First-principles data

Zr₂S₂SeTe (Cm) by HSE06 => computed band gap 0.47 eV
K₄CdAs₂ (R3̄m) by GW (G0W0@HSE06) => computed band gap 1.76 eV
double perovskite Cs2AgAsCl6 (Fm-3m) by GW (G0W0@HSE06) => computed band gap 2.52 eV
Hg₆SSe₂Te₃ (Pmm2) by HSE06 => computed band gap 0.00 eV
C₈H₁₀N₂O₆ (P1), under uniaxial strain of +2.4% in the [100] direction, other dimensions fixed by r2SCAN+D3(BJ) => computed band gap 3.11 eV
Ta₃In₂ (R3̄m), pressure: 2 GPa by HSE06 => computed band gap 0.00 eV
CrB-type LaGa (Cmcm) by HISS => computed band gap 0.00 eV
hexagonal GeSb₄Te₇ (P3̄m1) by rev-vdW-DF2 (remark: doubtful: the gap is so narrow that the bands may be crossed or inverted) => computed band gap 0.11 eV; vs experiment: GeSb4Te7 (amorphous): optical gap 0.5 eV (film, optical transmission)